Simulation summary

## monoclinic Cu2Se (C2/c), element: Cu, temperature: 600, vacancies: 0
PET-MAD corrected by r2SCAN, by classical dynamics results
activation energy of copper self-diffusion in the defect-free crystal from molecular dynamics with a DFT-corrected interatomic potential: 0.22 eV